Simulation summary

N on O's site near the interface of amorphous SiO2 on amorphous InGaZnO4 (5.5 Å into the amorphous SiO2 from interface 1, at a site bonded to 2 Si) was studied in HSE06 (remark: one site in one model; shallow levels aren't counted; includes a wider rearrangement of the stack; a more oxidized form may be more stable; a charge that is stable in HSE06 wasn't tried in r2SCAN), where its stable charge with the Fermi level at the VBM of amorphous InGaZnO4 equals 5 e and its stable charge with the Fermi level at the CBM of amorphous InGaZnO4 equals 0.00 e. N_O-H complex near the a-Al₂O₃/a-InGaZnO₄ interface (0.6 Å into the amorphous InGaZnO4 from interface 2) was studied in HISS (remark: one site in one model; shallow levels aren't counted; the passivant doesn't stay bonded at the defect; includes a wider rearrangement of the stack; a more oxidized form may be more stable), where its stable charge with the Fermi level at the VBM of amorphous InGaZnO4 equals 6 e and its stable charge with the Fermi level at the CBM of amorphous InGaZnO4 equals 0.00 e.